We ran DFT-r2SCAN on a Zn atom (neighbours O at 1.99, 2.00 and 2.00 Å; nearest metal Zn at 2.70 Å; 1.91 Å from the defect) with the most spin in its sphere at an O vacancy holding one H (charge 0; as H on metal; the missing O was bonded to 1 Ga and 3 Zn; nearest metals Zn at 1.7 Å, Zn at 1.9 Å, Ga at 2.1 Å, Zn at 2.2 Å and In at 3.4 Å) in InGaZnO₄ in the amorphous state (remark: not checked against measurements; a learned potential made the glass; it may ionize in a larger cell; the isotropic part lacks core polarization; this form is never the stable one in HSE06) and found that its isotropic ⁶⁷Zn hyperfine coupling is 385 MHz, its principal ⁶⁷Zn hyperfine value (smallest in size) is 375 MHz, its principal ⁶⁷Zn hyperfine value (middle in size) is 376 MHz and its principal ⁶⁷Zn hyperfine value (largest in size) is 404 MHz.

We ran HSE06 on r²SCAN geometries on a Zn atom (neighbours O at 1.85, 1.87 and 2.04 Å; nearest metal Zn at 2.87 Å; 2.71 Å from the defect) at an O vacancy holding one H (charge 0; as H on metal; the missing O was bonded to 4 Zn; nearest metals Zn at 1.9 Å, Zn at 2.1 Å, Zn at 2.1 Å, Zn at 2.7 Å and Zn at 3.3 Å) in indium zinc oxide (amorphous, 1 In per 3 Zn) (remark: not checked against measurements; a learned potential made the glass; the structure isn't a minimum in HSE06; it may ionize in a larger cell; the isotropic part lacks core polarization; this form is never the stable one in HSE06) and found that its isotropic ⁶⁷Zn hyperfine coupling is 110 MHz, its principal ⁶⁷Zn hyperfine value (smallest in size) is 100 MHz, its principal ⁶⁷Zn hyperfine value (middle in size) is 104 MHz and its principal ⁶⁷Zn hyperfine value (largest in size) is 125 MHz.

When a Zn atom (neighbours O at 1.94, 1.99 and 2.00 Å; H at 1.74 Å; nearest metal In at 2.85 Å; 1.74 Å from the defect) at an O vacancy holding one H (charge 0; as H on metal; the missing O was bonded to 2 In and 1 Zn; nearest metals In at 1.9 Å, Zn at 2.0 Å, In at 2.5 Å, Ga at 3.3 Å and In at 3.5 Å) in a-In–Ga–Zn–O with cation ratio In:Ga:Zn = 3:1:1 is calculated with LAK on r²SCAN geometries (remark: not checked against measurements; a learned potential made the glass; it may ionize in a larger cell; the isotropic part lacks core polarization; this form is never the stable one in HSE06), the isotropic ⁶⁷Zn hyperfine coupling is -13.1 MHz, the principal ⁶⁷Zn hyperfine value (smallest in size) is -7.8 MHz, the principal ⁶⁷Zn hyperfine value (middle in size) is -13.8 MHz and the principal ⁶⁷Zn hyperfine value (largest in size) is -17.8 MHz.

When a Zn atom (neighbours O at 1.94, 1.97, 1.97 and 2.34 Å; nearest metal Ga at 2.98 Å; 3.84 Å from the defect) at an O vacancy (charge +1; the missing O was bonded to 2 Ga and 1 Zn; nearest metals Ga at 1.7 Å, Zn at 2.3 Å, Ga at 3.1 Å, Ga at 3.3 Å and Ga at 3.4 Å) in amorphous Ga-Zn oxide (Ga:Zn = 2:1) is calculated with LAK on r²SCAN geometries (remark: not checked against measurements; a learned potential made the glass; it may ionize in a larger cell; the isotropic part lacks core polarization; this form is never the stable one in HSE06), the isotropic ⁶⁷Zn hyperfine coupling is 20.8 MHz, the principal ⁶⁷Zn hyperfine value (smallest in size) is 19.9 MHz, the principal ⁶⁷Zn hyperfine value (middle in size) is 20.5 MHz and the principal ⁶⁷Zn hyperfine value (largest in size) is 22.0 MHz.

When a Zn atom (neighbours O at 1.93, 2.07 and 2.17 Å; H at 1.59 Å; nearest metal Ga at 2.72 Å; 1.59 Å from the defect) at an O vacancy with one H 2.3 Å away (charge 0; as H on metal; the missing O was bonded to 1 Ga and 2 Zn; the metals nearest to the vacant site are Ga at 1.7 Å, Zn at 1.8 Å, Zn at 2.2 Å, Zn at 2.6 Å and Ga at 3.2 Å) in amorphous In-Ga-Zn oxide (In:Ga:Zn = 1:3:6) is calculated with HSE06 on r²SCAN geometries (remark: not checked against measurements; a learned potential made the glass; the isotropic part lacks core polarization; this form is never the stable one in HSE06), the isotropic ⁶⁷Zn hyperfine coupling is -22.6 MHz, the principal ⁶⁷Zn hyperfine value (smallest in size) is -11.7 MHz, the principal ⁶⁷Zn hyperfine value (middle in size) is -24.7 MHz and the principal ⁶⁷Zn hyperfine value (largest in size) is -31.4 MHz.

We ran DFT-r2SCAN on a Zn atom (neighbours O at 2.00, 2.03, 2.13, 2.18 and 2.23 Å; nearest metal Zn at 2.59 Å; 1.83 Å from the defect) at an O vacancy with one H 2.7 Å away (charge 0; as H on metal; the missing O was bonded to 1 In and 3 Zn; the metals nearest to the vacant site are Zn at 1.8 Å, Zn at 1.9 Å, Zn at 1.9 Å, In at 2.6 Å and In at 2.9 Å) in amorphous In-Zn oxide (In:Zn = 1:2) (remark: not checked against measurements; a learned potential made the glass; it may ionize in a larger cell; the isotropic part lacks core polarization; this form is never the stable one in HSE06) and found that its isotropic ⁶⁷Zn hyperfine coupling is 28.1 MHz, its principal ⁶⁷Zn hyperfine value (smallest in size) is 23.1 MHz, its principal ⁶⁷Zn hyperfine value (middle in size) is 26.7 MHz and its principal ⁶⁷Zn hyperfine value (largest in size) is 34.6 MHz.

We ran DFT-r2SCAN on a Zn atom (neighbours O at 1.96 and 2.01 Å; H at 1.63 Å; nearest metal Zn at 2.64 Å; 1.63 Å from the defect) at an O vacancy with one H 2.1 Å away (charge 0; as H on metal; the missing O was bonded to 1 In, 1 Ga and 2 Zn; the metals nearest to the vacant site are Zn at 1.6 Å, Zn at 1.9 Å, In at 2.2 Å, Ga at 3.0 Å and Ga at 3.5 Å) in a-In–Ga–Zn–O with cation ratio In:Ga:Zn = 1:1:2 (remark: not checked against measurements; a learned potential made the glass; it may ionize in a larger cell; the isotropic part lacks core polarization; this form is never the stable one in HSE06) and found that its isotropic ⁶⁷Zn hyperfine coupling is 159 MHz, its principal ⁶⁷Zn hyperfine value (smallest in size) is 147 MHz, its principal ⁶⁷Zn hyperfine value (middle in size) is 148 MHz and its principal ⁶⁷Zn hyperfine value (largest in size) is 183 MHz.

When a Zn atom (neighbours O at 1.93, 1.96 and 2.07 Å; nearest metal Zn at 3.00 Å; 1.74 Å from the defect) at an O vacancy with one H 2.9 Å away (charge 0; as H on metal; the missing O was bonded to 1 Ga and 3 Zn; the metals nearest to the vacant site are Zn at 1.7 Å, Zn at 1.9 Å, Ga at 3.4 Å, Zn at 3.4 Å and Ga at 3.6 Å) in gallium zinc oxide (amorphous, 1 Ga per 2 Zn) is calculated with LAK on r²SCAN geometries (remark: not checked against measurements; a learned potential made the glass; the isotropic part lacks core polarization; this form is never the stable one in HSE06), the isotropic ⁶⁷Zn hyperfine coupling is 280 MHz, the principal ⁶⁷Zn hyperfine value (smallest in size) is 270 MHz, the principal ⁶⁷Zn hyperfine value (middle in size) is 274 MHz and the principal ⁶⁷Zn hyperfine value (largest in size) is 296 MHz.